| crystal | functional | remark | energy change on exchange with a surface atom [eV] |
|---|---|---|---|
| a single W adatom on Cu(111) with Co in a quarter of its top layer | GGA-PBEsol | the adatom is metastable, as it's lower once it enters or rearranges the surface; the added element's arrangement is assumed | -1.896 |